Calculated properties

According to DD-PBE0 on HSE06 geometries, Cd on Si's site in 4H-SiC (space group P63mc) (4H polytype, charge +1, spin 3/2, on the hexagonal site of Si, about C3v symmetry, nucleus: Si with 4 C at 1.86 to 1.89 Å, 1.86 Å from the atom with the most spin, mean of 6 alike) (remark: the isotropic part lacks core polarization) has an isotropic ²⁹Si hyperfine coupling a of 7.37 MHz and an axial ²⁹Si hyperfine coupling b (A∥ = a + 2b) of -0.40 MHz.